Computed values

A sheet of trigonal Sn₂GeSe₆ (#162) (1 layer) was studied in rev-vdW-DF2, where its cleavage energy equals 0.28 J/m2.
A sheet of monoclinic YBr₃ (yttrium bromide) (#12) (3 layers) was studied in PBE+D3(BJ), where its cleavage energy equals 0.18 J/m2.
Within PET-OMat-S+D3(BJ) (machine-learned potential), a sheet of InGa5Se4S2 (Cm) (2 layers) is found to have a cleavage energy of 0.31 J/m2.
Within LDA, a sheet of hexagonal BN (boron nitride) (#187) (4 layers) is found to have a cleavage energy of 0.16 J/m2.
A sheet of hexagonal ordered InSe₀.₅S₀.₅ (#186) (3 layers) was studied in rVV10, where its cleavage energy equals 0.32 J/m2.
Within PET-OMAD-S+D3(BJ) (machine-learned potential), a sheet of trigonal SnSSe (#156) (2 layers) is found to have a cleavage energy of 0.61 J/m2.
Within rev-vdW-DF2, a sheet of graphite (C) (P63/mmc) (2 layers) is found to have a cleavage energy of 0.39 J/m2.
Within PBE+D3(BJ), a sheet of 3R-MoS2 (R3m) (5 layers) is found to have a cleavage energy of 0.56 J/m2.
A sheet of orthorhombic ordered Sn₀.₅Ge₀.₅Se (#26) (1 layer) was studied in rev-vdW-DF2, where its cleavage energy equals 0.51 J/m2.
Within rev-vdW-DF2, a sheet of Ge4SSeTe2 (P21/m) (1 layer) is found to have a cleavage energy of 0.52 J/m2.
Within PET-OMat-S+D3(BJ) (machine-learned potential), a sheet of trigonal WSSe (#164) (3 layers) is found to have a cleavage energy of 0.55 J/m2.
Within PBE+D3(BJ), a sheet of trigonal ZrSSe (#164) (1 layer) is found to have a cleavage energy of 0.44 J/m2.